Simulation summary

the reaction Rh(cod)(Cp)* → Rh(cyclo[CH2CH2CHCHCH2CHCHCH])(Cp)* + H* on Rh(111) precovered with 7.6 O per nm², 1.57 nm² cell, cod: 1,5-cyclooctadiene by harmonic transition-state theory on optB88-vdW//rev-vdW-DF2 (remark: the same calculation in rev-vdW-DF2 missed its lab check on clean surfaces' barriers; the layer rearranges into a higher form than its reference, and a lower one may exist; the search may have missed a lower arrangement of the layer; any barrier to entering the layer is left out; may be too fast, as any rise to the separated fragments isn't counted) -> log10 γ (reaction probability per gas-phase collision with the surface, no blocking by the layer, 300 °C) 0.0
CH3OH adsorbed on Ru/Si-terminated CsCl-type RuSi(110) by rev-vdW-DF2 -> d(O_ads–Ru_surf), shortest 2.31 Å, C-H bond length of the adsorbed species 1.10 Å, C-O bond length of the adsorbed species 1.45 Å, O-H bond length of the adsorbed species 0.98 Å